According to LDA, a (112̄0) thin film of CdZnO₂ (thickness ≈ 8 Å, indices referred to the ordered cell, Mg substituted for the outermost Cd) has a calculated smallest direct gap of 1.079 eV.